First-principles data

[r2SCAN+rVV10] MoSeTe [#186], Sb-for-Te substitution, with 25% antimony: lattice constant a = 3.396 Å, lattice constant c = 13.68 Å, mean distance from the doped site to its 3 nearest neighbours = 2.861 Å, change in volume per atom = -1.235 %
[DFT (PBEsol)] Sc4NS [#12], Cl-for-N substitution, 1 out of 6: substitution energy = 1.50 eV